We ran HISS on Cs2TiF4Cl2 (space group C2/m) (remark: without LO-TO splitting) and found that its highest zone-center phonon is 606 cm-1.

When Ba₃P₂Se₈ (space group R3̄m) is calculated with DFT-PBEsol (remark: without LO-TO splitting), the highest zone-center phonon is 437 cm-1.